Compound & Space group & Theory & Formation energy per atom [eV/atom] \\
\hline
Ra$_{2}$HgF$_{6}$ & Immm & r²SCAN & -3.20 \\
Zr$_{8}$Al$_{2}$C$_{3}$N$_{3}$ & P$\bar{3}$m1 & r²SCAN & -1.23 \\
ordered Na$_{0.5}$Li$_{0.5}$PuSe$_{2}$ & Cmcm & r2SCAN+rVV10 & -1.69 \\
Ca$_{3}$Fe$_{4}$P$_{4}$ & I$\bar{4}$3m & r²SCAN & -0.77 \\
ordered Ba$_{2.5}$Ca$_{0.5}$Ag$_{2}$ & C2/m & r²SCAN & -0.17 \\
K$_{2}$OsO$_{2}$(OH)$_{4}$ & I4/mmm & r²SCAN & -1.08 \\
Pt$_{7}$Bi & Fm$\bar{3}$m & r²SCAN & 0.00 \\
Gd2Co7-type Th$_{2}$Co$_{7}$ & - & r²SCAN & -0.04 \\
Ni$_{12}$PtGe$_{3}$ & P4/mmm & r²SCAN & -0.17 \\
cobalt phosphosulphide (CoPS) & Pca2$_{1}$ & r²SCAN & -0.61 \\
Y$_{3}$Sc$_{3}$CoIn$_{2}$ & P$\bar{6}$2m & r²SCAN & -0.37 \\
La$_{2}$SeF$_{4}$ & P4$_{2}$/mnm & r²SCAN & -3.98 \\
C$_{12}$H$_{24}$N$_{2}$O$_{2}$ & P2$_{1}$/c & r2SCAN+rVV10 & -0.24 \\
SrBrCl & P2$_{1}$/m & r2SCAN+rVV10 & -2.65 \\
CaBi$_{2}$SnO$_{8}$ & Cmmm & r²SCAN & -1.53 \\
TlAmSe$_{2}$ & R$\bar{3}$m & r2SCAN+rVV10 & -1.35 \\